Simulation summary

formula  symmetry  system  method  remark  ⟨σ∥⟩ (tension positive) [GPa]
Cs2Sn2Br3I3  Pmmm  (001)-plane biaxial strain: -0.75%  DFT (LDA)  -  -0.487
Au4InBi intermetallic  R3  (0001)-plane biaxial strain: -1.5%  DFT-PBEsol  -  -2.127
cuprous oxide (Cu2O)  Pn-3m  (001)-plane biaxial strain: +1.2%  DFT-PBEsol  doubtful  0.787
PdSeS  Pca2_1  (001)-plane biaxial strain: -0.8%  rev-vdW-DF2  -  -0.892
barium titanium tin oxide (Ba2TiSnO6)  P4/mmm  (110)-plane biaxial strain: -3%  DFT (LDA)  -  -12.65
In5Sb3As2  I-4m2  -0.75% biaxial strain in the (001) plane  DFT-PBE  -  -0.452
K2Na2OI2  I4/mmm  (001)-plane biaxial strain: +2.4%  DFT-PBEsol  -  0.650
ordered Ge0.5Si2.5N4  Pm  under biaxial strain of +1.6% in the (001) plane, other dimensions fixed  DFT-PBEsol  -  8.348